## orthorhombic ordered Sn0.5Si0.5HfO4 in Cmmm
DFT-PBEsol results
harmonic average of the effective mass of holes over crystal directions: 1.806 mₑ
Voigt–Reuss–Hill shear modulus: 115.3 GPa
VRH Young's modulus: 296.2 GPa
Poisson's ratio (Hill): 0.285
polycrystalline longitudinal sound velocity: 6.987 km/s

## rhombohedral ordered Mg0.4Zn0.6S0.2Se0.8 in R3m
r2SCAN+D3(BJ) results
harmonic average of the effective mass of holes over crystal directions: 0.436 mₑ

## BaRaZrSnO6 in F-43m
LAK results
remark: doubtful
harmonic average of the effective mass of holes over crystal directions: 1.321 mₑ

## BaAu2SiTe3Se in P1
DFT (r2SCAN) results
harmonic average of the effective mass of holes over crystal directions: 0.468 mₑ

## trigonal ordered SiSe0.5S1.5 in P-3m1
DFT (LDA) results
harmonic average of the effective mass of holes over crystal directions: 0.469 mₑ
Voigt–Reuss–Hill shear modulus: 31.15 GPa
VRH Young's modulus: 75.78 GPa
elastic stiffness constant C11: 197.4 GPa
elastic stiffness constant C12: 44.21 GPa
elastic stiffness constant C13: 9.61 GPa

## tetragonal LuCuOTe in P4/nmm
DFT-PBEsol results
remark: doubtful
harmonic average of the effective mass of holes over crystal directions: 0.409 mₑ

## GaAl4N5 in R3m
DFT (r2SCAN) results
harmonic average of the effective mass of holes over crystal directions: 0.698 mₑ

## SnGe3Si6 in I-4m2
DFT (r2SCAN) results
harmonic average of the effective mass of holes over crystal directions: 0.167 mₑ

## rhombohedral Sr3Bi2O8 in R-3m
DFT-PBEsol results
remark: doubtful
harmonic average of the effective mass of holes over crystal directions: 1.002 mₑ

## orthorhombic Cs2GeP2 in Ibam
DFT (r2SCAN) results
harmonic average of the effective mass of holes over crystal directions: 0.959 mₑ

## monoclinic Ni2GeO6 in C2/m
LDA+U results
remark: doubtful
harmonic average of the effective mass of holes over crystal directions: 2.056 mₑ

## tetragonal ordered Cs1.5Rb0.5Te in P-4m2
r2SCAN+D3(BJ) results
harmonic average of the effective mass of holes over crystal directions: 1.988 mₑ

## orthorhombic ordered Cs0.5Rb1.5Te0.25Se0.75 in Fmm2
N12 results
harmonic average of the effective mass of holes over crystal directions: 2.340 mₑ
Voigt–Reuss–Hill shear modulus: 5.63 GPa
VRH Young's modulus: 14.66 GPa
highest Γ-point phonon frequency of the simulation cell: 96.02 1/cm
mixing energy relative to CsRb3Te2 and CsRb3Se2 in the P-4m2 structure: 4.876 meV atom⁻¹
Poisson's ratio (Hill): 0.303

## tetragonal K2CsSbO4 in I-4
DFT (r2SCAN) results
remark: doubtful
harmonic average of the effective mass of holes over crystal directions: 3.139 mₑ

## RbNaLi2Te2 in P4mm
TASK results
remark: doubtful
harmonic average of the effective mass of holes over crystal directions: 0.944 mₑ

## Mg4CdS5 in I-4m2
DFT-PBEsol results
harmonic average of the effective mass of holes over crystal directions: 0.746 mₑ
Voigt–Reuss–Hill shear modulus: 17.94 GPa
VRH Young's modulus: 48.86 GPa
elastic stiffness constant C11: 89.80 GPa
elastic stiffness constant C12: 35.73 GPa

## monoclinic In2ZrF6 in C2/m
AM05 results
harmonic average of the effective mass of holes over crystal directions: 0.948 mₑ

## monoclinic ordered AgInSe1.5S0.5 in C2
DFT (r2SCAN) results
harmonic average of the effective mass of holes over crystal directions: 0.213 mₑ
highest Γ-point phonon frequency of the simulation cell: 302.5 1/cm
mixing energy relative to AgInSe2 and AgInS2 in the I-42d structure: 1.228 meV atom⁻¹

## tetragonal Na2MoF5 in P4/mmm
DFT (r2SCAN) results
remark: not the ground state; doubtful
harmonic average of the effective mass of holes over crystal directions: 2.502 mₑ

## SrPtSO6 in P312
r2SCAN+D3(BJ)-ATM results
harmonic average of the effective mass of holes over crystal directions: 3.456 mₑ

## monoclinic Sn5CdSe6 in C2/m
DFT (r2SCAN) results
remark: doubtful: the gap is so narrow that the bands may be inverted
harmonic average of the effective mass of holes over crystal directions: 0.157 mₑ

## orthorhombic ordered Ga0.5Al0.5P0.5Sb0.5 in I2_12_12_1
DFT (LDA) results
harmonic average of the effective mass of holes over crystal directions: 0.168 mₑ

## Na3TaS2Se2 in Fmm2
DFT-PBEsol results
harmonic average of the effective mass of holes over crystal directions: 0.704 mₑ
Voigt–Reuss–Hill shear modulus: 8.75 GPa
VRH Young's modulus: 23.27 GPa
Poisson's ratio (Hill): 0.330
polycrystalline longitudinal sound velocity: 2.901 km/s

## monoclinic ordered AlP0.8Sb0.2 in Cm
DFT (LDA) results
harmonic average of the effective mass of holes over crystal directions: 0.341 mₑ

## hexagonal KCdP in P-6m2
v2-sregTM results
harmonic average of the effective mass of holes over crystal directions: 0.214 mₑ

## triclinic ordered RbSbS0.5TeSe0.5 in P1
r2SCAN+D3(BJ) results
remark: doubtful
harmonic average of the effective mass of holes over crystal directions: 1.290 mₑ

## rhombohedral Cd2Mg5S7 in R3m
mTASK results
harmonic average of the effective mass of holes over crystal directions: 0.699 mₑ

## triclinic ZnIn2S2TeSe in P1
DFT-PBEsol results
harmonic average of the effective mass of holes over crystal directions: 0.233 mₑ
Voigt–Reuss–Hill shear modulus: 18.22 GPa
VRH Young's modulus: 46.51 GPa
highest Γ-point phonon frequency of the simulation cell: 301.7 1/cm
mixing energy relative to ZnIn2S2Se2 and ZnIn2S2Te2 in the P1 structure: 2.481 meV atom⁻¹
Poisson's ratio (Hill): 0.276

## tetragonal LiAlSiSe4 in I-4
DFT-PBEsol results
remark: doubtful
harmonic average of the effective mass of holes over crystal directions: 0.605 mₑ

## Mg5S4Te in R3m
DFT (r2SCAN) results
harmonic average of the effective mass of holes over crystal directions: 0.481 mₑ

## HgPbSe2 in Pmc21
AM05 results
harmonic average of the effective mass of holes over crystal directions: 0.544 mₑ

## Sn6SiO8 in F-43m
DFT (LDA) results
remark: doubtful
harmonic average of the effective mass of holes over crystal directions: 1.514 mₑ